First-principles data

- KSrTiBiO6 (F-43m), on the lattice of KSrZrBiO6: DFT (PBE) mean nearest-neighbor separation 2.224 Å, avg. NN distance at the Ti site (6 neighbors) 2.021 Å
- CoPdB (cobalt palladium boride) (Ima2), lattice fixed to that of CoNiB: DFT (PBEsol) mean nearest-neighbor separation 2.056 Å, avg. NN distance at the Pd site (15 neighbors) 2.437 Å
- Ti3ReS4Se4 (P-6m2), lattice fixed to that of Mo3ReS4Se4: PBE+D3(BJ) mean nearest-neighbor separation 2.442 Å, avg. NN distance at the Ti site (6 neighbors) 2.478 Å
- RhCuAl2 (P4/mmm), +2% biaxial strain in the (001) plane, other dimensions held: DFT (PBEsol) mean nearest-neighbor separation 2.609 Å, minimum first-shell coordination distance d_min of Al 2.608 Å, maximum first-shell bond length around aluminum 2.612 Å
- Hf3Zr2N5 (hafnium zirconium nitride) (C2/m), under uniaxial strain of -3% in the [100] direction, other dimensions fixed: DFT (r2SCAN) mean nearest-neighbor separation 2.224 Å, minimum first-shell coordination distance d_min of N 2.203 Å, maximum first-shell bond length around nitrogen 2.334 Å
- tetragonal yttrium oxide chloride, +4.5% biaxial (110) strain at constant perpendicular cell length: DFT (PBE) mean nearest-neighbor separation 2.556 Å, minimum first-shell coordination distance d_min of O 2.275 Å, maximum first-shell bond length around oxygen 2.275 Å
- TiMo2SnS8 (titanium molybdenum tin sulfide) (C2/m), under uniaxial strain of +2.25% in the [100] direction, other dimensions fixed: DFT (PBEsol) mean nearest-neighbor separation 2.420 Å, minimum first-shell coordination distance d_min of Mo 2.396 Å, maximum first-shell bond length around molybdenum 2.414 Å
- In3GaS4, sheet, -1% biaxial strain in its plane: DFT (PBEsol) mean nearest-neighbor separation 2.438 Å, thickness t measured between outermost atomic centres 5.189 Å, maximum first-shell bond length around gallium 2.627 Å
- Ti2CoCu (P4/mmm), +4.5% shear strain between [100] and [001]: DFT (PBEsol) mean nearest-neighbor separation 2.516 Å, minimum first-shell coordination distance d_min of Cu 2.613 Å, maximum first-shell bond length around copper 3.110 Å
- TlVCGe (R3m), lattice fixed to that of InVCGe: DFT (PBEsol) mean nearest-neighbor separation 2.058 Å, avg. NN distance at the Tl site (3 neighbors) 2.254 Å
- GeSi13 (R3m), under uniaxial strain of -3% in the [1-100] direction, other dimensions fixed: DFT (PBE) mean nearest-neighbor separation 2.335 Å, minimum first-shell coordination distance d_min of Ge 2.353 Å, maximum first-shell bond length around germanium 2.407 Å
- SnSSe, two-dimensional (2D) nanosheet: DFT (PBEsol) mean nearest-neighbor separation 2.661 Å, thickness t measured between outermost atomic centres 3.311 Å, lattice parameter a 3.644 Å, avg. NN distance at the Sn site (6 neighbors) 2.678 Å
- intermetallic Au2PdSn (Fm-3m), lattice fixed to that of Au2NiSn: DFT (r2SCAN) mean nearest-neighbor separation 2.799 Å, avg. NN distance at the Pd site (8 neighbors) 2.799 Å
- SnGeSe2, two-dimensional (2D) nanosheet, uniaxially strained in-plane by +3.2%, normal to a shortest lattice vector, remaining dimensions unchanged: DFT (PBEsol) mean nearest-neighbor separation 2.597 Å, thickness t measured between outermost atomic centres 2.658 Å, minimum first-shell coordination distance d_min of Se 2.517 Å, maximum first-shell bond length around selenium 3.154 Å
- Ga3AlAs3Sb (Cm), sheared by +3.6% between the [010] and [100] axes: DFT (PBEsol) mean nearest-neighbor separation 2.470 Å, minimum first-shell coordination distance d_min of As 2.433 Å, maximum first-shell bond length around arsenic 2.497 Å
- NaCa2V3O10 (P4/mmm), on the lattice of NaCa2Nb3O10: DFT (PBE) mean nearest-neighbor separation 2.021 Å, mean first-shell distance at the V site 1.918 Å
- Mn3Co3Sn2 (Amm2), -3% biaxial strain in the (001) plane, other dimensions held: DFT (PBE) mean nearest-neighbor separation 2.496 Å, minimum first-shell coordination distance d_min of Co 2.446 Å, maximum first-shell bond length around cobalt 2.904 Å
- SiGe5N8 (I-4), +1.5% biaxial (001) strain at constant perpendicular cell length: DFT (PBEsol) mean nearest-neighbor separation 1.829 Å, minimum first-shell coordination distance d_min of Ge 1.857 Å, maximum first-shell bond length around germanium 1.891 Å
- intermetallic TiCo2Hg (Fm-3m), lattice fixed to that of TiCo2Sn: DFT (PBE) mean nearest-neighbor separation 2.636 Å, avg. NN distance at the Hg site (8 neighbors) 2.636 Å
- SnS (tin(II) sulfide), two-dimensional (2D) nanosheet, lattice fixed to that of SnSe: DFT (PBE) mean nearest-neighbor separation 2.579 Å, thickness t measured between outermost atomic centres 2.762 Å, avg. NN distance at the S site (5 neighbors) 2.992 Å
- MoSeTe (P-6m2), +2% biaxial (0001) strain at constant perpendicular cell length: rev-vdW-DF2 mean nearest-neighbor separation 2.640 Å, minimum first-shell coordination distance d_min of Te 2.724 Å, maximum first-shell bond length around tellurium 2.732 Å
- TiNbCN (R3m), sheared by +2.25% between the [1-100] and [0001] axes: DFT (PBE) mean nearest-neighbor separation 2.148 Å, minimum first-shell coordination distance d_min of Nb 2.184 Å, maximum first-shell bond length around niobium 2.250 Å
- La2Ag4TlCd (P4/mmm), +3.6% shear strain between [001] and [110]: DFT (r2SCAN) mean nearest-neighbor separation 3.053 Å, minimum first-shell coordination distance d_min of Ag 3.016 Å, maximum first-shell bond length around silver 3.756 Å
- ScGaAl6N8 (C2/m), +1.5% biaxial strain in the (100) plane, other dimensions held: DFT (PBEsol) mean nearest-neighbor separation 2.024 Å, minimum first-shell coordination distance d_min of Ga 2.022 Å, maximum first-shell bond length around gallium 2.127 Å